a VNi₃ (112) (I4/mmm)/SnWO₄ (110) (Pnna) stack was studied in r2SCAN+rVV10 (remark: this method failed a lab check: work of separation), where its work of separation equals 1.45 J/m².
P63/mmc Ru(0001) on P42/m La2Pd2O5(110) was studied in r2SCAN+rVV10 (remark: this method failed a lab check: work of separation), where its work of separation equals 1.89 J/m².
Mg(0001) on Ti-ended Ti5Si3(0001) (Mn5Si3 structure) was studied in r2SCAN+rVV10, where its work of separation equals 1.97 J/m², its work of adhesion (at most twice the metal's surface energy) equals 1.33 J/m², its contact angle equals 0 degrees and its spacing equals 1.41 Å.
a CaSnF₆ (01-12) (R-3)/Ba₂TiO₄ (001) (P2₁/c) stack was studied in r2SCAN+rVV10, where its work of separation equals 0.59 J/m², its shortest distance across equals 2.21 Å and its interface dipole equals 1.76 eV.
Within r2SCAN+rVV10, an AlGaAs₂ (001) (P-4m2) [zincblende (100)]/HfO₂ (001) (P4₂/nmc) stack is found to have a work of separation of 0.50 J/m², a shortest distance across of 1.97 Å and an interface dipole of 0.57 eV.
Within r2SCAN+rVV10, Sr(111) on Ga2O3(100) (β-gallia structure) (remark: this method failed its lab check) is found to have a work of separation of 1.45 J/m² and a contact angle of 0 degrees.
Within r2SCAN+rVV10, P6/mmm YCu5(10-10) on Cmc21 WP2(010) is found to have a work of separation of 2.83 J/m², a shortest distance across of 2.10 Å and a contact potential of -1.64 eV.
W (110) on a HfC (001) substrate was studied in r2SCAN+rVV10, where its work of separation equals 3.62 J/m², its work of adhesion (at most twice the metal's surface energy) equals 3.62 J/m², its contact angle equals 94 degrees and its spacing equals 1.62 Å.
a Tb (0001) (P6₃/mmc)/MgAs₄ (100) (P4₁2₁2) stack was studied in r2SCAN+rVV10 (remark: this method failed a lab check: work of separation), where its work of separation equals 2.24 J/m².
a ScPt₃ (100) (Pm-3m)/CsN₃ (110) (I4/mcm) stack was studied in r2SCAN+rVV10 (remark: this method failed a lab check: work of separation), where its work of separation equals 0.30 J/m².
a Pa (110) (I4/mmm)/LiO (0001) (P6₃/mmc) stack was studied in r2SCAN+rVV10 (remark: this method failed a lab check: work of separation), where its work of separation equals 13.61 J/m².
Within r2SCAN+rVV10, a RuB₂ (001) (Pmmn)/BaZrO₃ (100) (Pm-3m) stack (remark: this method failed a lab check: work of separation) is found to have a work of separation of 2.18 J/m².